orthorhombic Sn2S3 (001) on SiO2 (110) (I-42d) by r2SCAN+rVV10 with HSE06 band edges -> hole barrier from Sn2S3 into SiO2 4.43 eV, electron barrier from SiO2 into Sn2S3 -2.17 eV
P42/mnm MgF2(100) on Fm-3m KBr(100) by r2SCAN+rVV10 with HSE06 band edges -> hole barrier from MgF2 into KBr -3.43 eV, electron barrier from KBr into MgF2 0.683 eV
cubic BeSe (110) on InSe (0001) (P6_3/mmc) by r2SCAN+rVV10 with HSE06 band edges -> hole barrier from BeSe into InSe -0.571 eV, electron barrier from InSe into BeSe 1.64 eV
R-3m SrZrN2(10-14) on Pnma GeS(001) by r2SCAN+rVV10 with HSE06 band edges -> hole barrier from SrZrN2 into GeS -0.853 eV, electron barrier from GeS into SrZrN2 -1.39 eV